Simulation summary

| compound | space group | system | theory | remark | result |
|---|---|---|---|---|---|
| Ba₂Sr₂Ge₂AsSe₇ | P1, triclinic | middle dopant pair | r²SCAN | doubtful: the reference from which the result counts may be unsound | pair association energy (negative favors association) -0.539 eV |
| Y₅AuTe₄ | I4/m, tetragonal | - | PET-OMAD-S (machine-learned potential) | - | formation energy per atom -1.28 eV atom⁻¹ |
| HfCu2Al | P63/mmc | - | rev-vdW-DF2 | - | DOS within ~0.2 eV of EF 0.333 states/eV per atom |
| Zn₂GeTe₄(101) slab | I4̄2m, tetragonal | t_film = 21.3 Å | HSE06 | - | computed direct band gap 1.741 eV |
| Ca₂MgSe₃ | Immm, orthorhombic | As-on-Se substitution (As_Se) (site 2 of 2), 1 out of 15 | GW (G0W0 from r2SCAN) | - | computed max. energy gap near EF 2.018 eV; computed ε(lowest unoccupied) − ε(highest occupied) 1.049 eV |
| La₂Rh₂Au | Cmmm, orthorhombic | - | MGGAC | - | DOS within ~0.2 eV of EF 0.655 states/eV per atom |
| Ti9ZnIn2 | P4/mmm | neutral Zn-on-In antisite, 24-atom cell | HSE06 | - | DOS within ~0.4 eV of EF 0.840 states/eV per atom |
| Mg₂Cd₃AgCu₂ | C222, orthorhombic | - | HSE06 | doubtful: the cell and its end members may not have kept one structure | E_mix (ref. MgAg₂Cu and MgCd₂Cu, both I4/mmm) -14.06 meV atom⁻¹ |
| SrCuBiSe₃ | P1̄, triclinic | neutral Bi-on-Sr antisite defect (Bi_Sr), 36-site supercell | HSE06 | - | computed max. energy gap near EF 0.597 eV; computed ε(lowest unoccupied) − ε(highest occupied) 0.000 eV |
| CuAg₃Sn₂S₄Se₂ | P1, triclinic | - | HSE06 | doubtful: it includes the strain energy of another functional's geometry | E_mix (ref. Ag₂SnS₂Se and Cu₂SnS₂Se, both Cmc21) 4.072 meV atom⁻¹ |
| Ti5Ge2Si | Fmmm | Bi substituting for Si, 1 in 4 | r2SCAN+SOC | - | DOS within ~0.4 eV of EF 0.998 states/eV per atom |
| ScHfN₂ | R3̄m, rhombohedral | neutral Hf vacancy (V_Hf), 28-site supercell | OFR2 | - | DOS within ~0.4 eV of EF 0.160 states/eV per atom |
| CrPdAu₂ | P4/mmm, tetragonal | - | r²SCAN | - | DOS within ~0.4 eV of EF 0.616 states/eV per atom; spin polarization near EF 73.26 %; maximum spin magnetic moment on a single atom 3.888 μB |
| Pd₄Cu₅ | Immm, orthorhombic | - | PET-MAD-S 1.6 (machine-learned potential) | without LO-TO splitting | highest-frequency Γ mode without LO–TO splitting 236 1/cm |
| CuPt-ordered InP₀.₅As₀.₅ | - | Zn-on-In substitution (Zn_In) (next to 3 As and 1 P), 1 out of 14 | r²SCAN | - | lattice parameter a 4.209 Å; lattice constant c 20.79 Å; ⟨d⟩ from the doped site to its 4 NNs 2.439 Å; relative change in volume per atom -1.842 % |
| Fe₃Al₅(110) slab | P4/mmm, tetragonal | t_film = 6.2 Å | PBEsol+DMFT | - | largest long-lived d-shell local moment in the paramagnetic state 1.449 μB; largest instantaneous d-shell magnetic moment 2.100 μB; quasiparticle mass enhancement factor m*/mb 2.646 |
| ZrAuCu4 | F-43m | neutral Cu vacancy, 24-atom cell, from the pure elements | r2SCAN+SOC | - | ΔEf 0.96 eV |
| In₂GaAs₃(110) slab | C222₁, orthorhombic | t_film = 17.0 Å | HSEsol | - | computed direct band gap 1.294 eV |
| ordered Rb₀.₈K₀.₂F | I4/mmm, tetragonal | - | GAM | - | electron band mass 0.49 mₑ |
| Cd3Zn2S4Te | C2 | Au substituting for Cd (site 1 of 3), 1 in 9 | r²SCAN | - | computed ε(lowest unoccupied) − ε(highest occupied) 0.000 eV |
| ilmenite-type calcium stannate | - | Pd-on-Ca substitution (Pd_Ca), 1 out of 6 | r²SCAN | - | lattice parameter a 5.484 Å; lattice constant c 15.23 Å; ⟨d⟩ from the doped site to its 6 NNs 2.300 Å; relative change in volume per atom -1.112 % |
| Cs₂OsCl₅Br | I4mm, tetragonal | - | PBEsol | - | DOS within ~0.4 eV of EF 0.459 states/eV per atom; spin polarization near EF -87.43 %; maximum spin magnetic moment on a single atom 1.221 μB |
| ordered PbS₀.₆Se₀.₄ | C2/m, monoclinic | - | HSE06 | - | average volume per atom 27.7 Å³ per atom |
| B₄P₂AsSb | Cm, monoclinic | Sn-on-As substitution (Sn_As), 1 out of 4 | PBEsol | - | substitutional energy 1.72 eV |